DFT results

Q: What does PBEsol give for FMnRaSb(100) (P4/nmm) (9.0 Å film) (remark: not the ground state)?
A: The work function is 2.59 eV.

Task: estimate the mTASK result for a free-standing 2D crystal of BiSe4Te (P2/m) (1 layer).
Answer: work function 5.75 eV